Calculated properties

At the DFT-HSE06 level, Si on Hf's site next to interstitial H in monoclinic HfO2 [P21/c] (charge 0, spin 1/2, about C1 symmetry, nucleus: O with 1 H at 1.00 Å and 3 Hf at 2.16 to 2.23 Å, 2.89 Å from the atom with the most spin) (remark: this charge is never the stable one) shows a net p-electron spin within the atom's projector augmented-wave sphere of 0.073 electrons.

According to DFT-HSE06, a Se substitutional on O (SeO) in low quartz (silicon dioxide) (charge -1, spin 1/2, about C1 symmetry, nucleus: O with 2 Si at 1.60 to 1.62 Å, 4.09 Å from the atom with the most spin) (remark: this charge is never the stable one) has a net p-electron spin within the atom's projector augmented-wave sphere of 0.002 electrons.

According to DFT-HSE06, a N vacancy defect neighboring a P substitutional on Si (VN–PSi) in β-silicon nitride (charge -3, spin 1/2, on the N site with 3 Si at a mean 1.74 Å, about Cs symmetry, nucleus: N with 2 Si at 1.62 to 1.63 Å, 2.75 Å from the atom with the most spin) (remark: its atoms moved far from the named sites) has a net p-electron spin within the atom's projector augmented-wave sphere of 0.078 electrons.